| crystal | symmetry | case | theory | remark | result |
|---|---|---|---|---|---|
| amorphous indium zinc oxide with an atomic In:Zn ratio of 1:5 | - | O atom (bonded to 1 In and 3 Zn; 3.00 Å from the defect) at an O vacancy holding one H (charge -1; as H on metal; the missing O was bonded to 1 In and 3 Zn; nearest metals Zn at 1.9 Å, Zn at 2.0 Å, Zn at 2.1 Å, In at 2.6 Å and Zn at 3.1 Å) | r2SCAN | not checked against measurements; a learned potential made the glass; metals trap two of the electrons, and in HSE06 such forms are almost never as stable as charge +1; without the cell's charged background, about 0.2 eV higher per unit of positive charge; with the core hole its sign may differ | initial-state O 1s core-level binding energy shift relative to the O average in the defect-free film 0.50 eV; defect-induced initial-state shift in the O 1s binding energy of the same atom 0.03 eV |
| RuTi | Pm-3m | vacancy-mediated Ni diffusion, substitutional on the Ti site, paired with V_Ti | PBEsol on r2SCAN geometries | the same calculation in r2SCAN missed its lab check; an upper bound | extrinsic diffusion activation energy (fixed vacancy concentration) 2.91 eV |
| monoclinic ZrO2 | P21/c | Ga on Zr's site next to Ta on Zr's site, charge +1, spin 1/2, about C1 symmetry, nucleus: Zr with 7 O at 2.04 to 2.27 Å, 2.27 Å from the atom with the most spin | PBEsol on HSE06 geometries | a lower, rearranged state exists | quadrupole interaction constant eQV_zz/h for zirconium-91 -31.1 MHz; Voronoi spin population of the atom -0.012 electrons |
| reaction Al(N(CH3)2)2(CH3O)* → Al(N(CH3)2)(CH3O)* + N(CH3)2* on Al-terminated D023-ZrAl3(110) | - | - | rev-vdW-DF2 | this method puts whole depositions too far uphill | reaction energy relative to isolated adsorbed species, without coadsorbate interactions 0.02 eV |